## Sn5PbSiO8 (No. 44), far pair
PET-OMAD-S (machine-learned potential) results
remark: doubtful: the cells may differ in a second way, such as a distortion that only some of them made, so their differences needn't come from the stated change
interaction energy of the pair (negative for attraction): -0.100 eV